{"formula": "monoclinic gallium(III) oxide", "case": "W_Ga center, S = 3/2 center of charge 0 and roughly Cs symmetry, on the Ga site coordinated by 6 O at 2.00 Å on average", "xc": "HSE06", "total gallium spin population [electrons]": 0.09, "total oxygen spin population [electrons]": 0.61, "total tungsten spin population [electrons]": 2.30}